Simulation summary

* amorphous InGaZnO<sub>4</sub> with a low mass density of 4.75 g cm⁻³, Ga atom (bonded to 4 O; 3.51 Å from the defect) at an O vacancy holding one H (charge -1; as H on metal; the missing O was bonded to 2 Ga and 1 Zn; nearest metals Zn at 1.7 Å, Ga at 1.7 Å, Ga at 2.9 Å, Ga at 3.5 Å and In at 3.8 Å): HSE06 on r²SCAN geometries (remark: such values missed their lab check; a learned potential made the glass; metals trap two of the electrons, and in HSE06 such forms are almost never as stable as charge +1) NQCC C_Q for Ga-71 10.9 MHz